Simulation summary

4H-SiC [P63mc], Ru on Si's site, 4H polytype, hexagonal (h) Si site, neutral, 1e20 defects/cm³, averaged over directions by HSE06 (partly with r2SCAN force constants) + T-matrix and Boltzmann transport (remark: the same calculation in r2SCAN missed its lab check; from a small supercell, whose images affect the defect strongly) => lattice thermal conductivity at 300 K (free paths limited by boundaries to 20 nm) 26.4 W/(m K), lattice thermal conductivity at 300 K (free paths limited by boundaries to 100 nm) 57.2 W/(m K), lattice thermal conductivity at 300 K (free paths limited by boundaries to 1000 nm) 94.6 W/(m K)